Calculated properties

According to a learned potential, non-crystalline SiMgOx (Si:Mg = 62:38) has a mass per unit volume of 2.482 g cm⁻³, an atomic number density ρ0 of 74.498 atoms/nm³ and an average coordination number of the cations of 4.250. According to r2SCAN+rVV10, non-crystalline Ge–Si–Sb–Se (13 at.% Ge, 20 at.% Si, 25 at.% Sb and 42 at.% Se) (remark: a learned potential made the glass) has a mass per unit volume of 4.38 g cm⁻³. At the r2SCAN+rVV10 level, non-crystalline ZnInGeOx (Zn:In:Ge = 51:37:12) (remark: a learned potential made the glass) shows a density (d) of 5.970 g cm⁻³, a tensile modulus of 95.441 GPa, an average coordination number of the cations of 4.722, an average nearest-neighbor bond length of 2.037 Å and a formation energy of -1.679 eV per atom. According to r2SCAN+rVV10, amorphous Al49Si32P19 oxide (remark: a learned potential made the glass) has a mass per unit volume of 2.55 g cm⁻³. At the r2SCAN+rVV10 level, amorphous Si65La35 oxynitride with 65% N (remark: a learned potential made the glass) shows a mass per unit volume of 4.44 g cm⁻³. At the r2SCAN+rVV10 level, non-crystalline HfAlZrTiOx (Hf:Al:Zr:Ti = 45:26:22:7) (remark: a learned potential made the glass) shows a mass per unit volume of 6.94 g cm⁻³. According to r2SCAN+rVV10, non-crystalline Ge–Sb–Se (29 at.% Ge, 14 at.% Sb and 57 at.% Se) (remark: a learned potential made the glass) has a density (d) of 4.810 g cm⁻³, a tensile modulus of 23.632 GPa, a mean coordination of 2.760, an average nearest-neighbor bond length of 2.499 Å and a formation energy of -0.165 eV per atom. At the r2SCAN+rVV10 level, non-crystalline HfMgZrOx (Hf:Mg:Zr = 50:28:22) (remark: a learned potential made the glass) shows a mass per unit volume of 7.20 g cm⁻³. At the r2SCAN+rVV10 level, non-crystalline AlBSiOx (Al:B:Si = 37:33:30) (remark: a learned potential made the glass) shows a density (d) of 2.338 g cm⁻³, a tensile modulus of 66.424 GPa, an average coordination number of the cations of 3.830, an average nearest-neighbor bond length of 1.628 Å and a formation energy of -2.876 eV per atom. At the a learned potential level, non-crystalline SiTaScOx (Si:Ta:Sc = 70:24:6) shows a mass per unit volume of 3.413 g cm⁻³, an atomic number density ρ0 of 64.005 atoms/nm³ and an average coordination number of the cations of 4.331. According to r2SCAN+rVV10, non-crystalline In–Sb–Se (18 at.% In, 24 at.% Sb and 58 at.% Se) (remark: a learned potential made the glass) has a density (d) of 5.372 g cm⁻³, a tensile modulus of 25.493 GPa, a mean coordination of 3.115, an average nearest-neighbor bond length of 2.679 Å and a formation energy of -0.351 eV per atom. According to a learned potential, non-crystalline Al-Si-La-O-N (cation ratio Al:Si:La = 58:37:5, N/(N+O) = 0.4) has a mass per unit volume of 3.157 g cm⁻³, an atomic number density ρ0 of 84.099 atoms/nm³ and an average coordination number of the cations of 4.316.